Nb3Ta4C7 (R-3m), substitutional Ge on the C site (Ge_C) (site 2 of 4), 14.3% Ge; DFT-r2SCAN; lattice constant a 3.155 Å; lattice constant c 59.15 Å; mean distance from the doped site to its 6 nearest neighbours 2.868 Å; change in volume per atom 8.679 %